First-principles data

In2Zr2Se3S3 (Pm)
functional: PET-OMat-S (machine-learned potential)
volume: 26.0 Å³/atom

GaCoY₃S₇ (P6₃), AFM, alternating (0001) planes
functional: SOGGA
magnetic moment: 0.08 μB/atom

Zn₃CoTi₈ (P4/mmm), +4.5% shear, axes [110] and [001]
functional: PBEsol
magnetic moment: 0.02 μB/atom

HfPd (P4/nmm), -3% biaxial strain in the (110) plane
functional: PBEsol
density of states within about 0.2 eV of the Fermi level: 0.774 states/eV per atom
mean Fermi velocity: 3.156 10⁵ m/s
energy relative to the unstrained cell: 34.47 meV/atom
mean in-plane stress, positive in tension: -10.62 GPa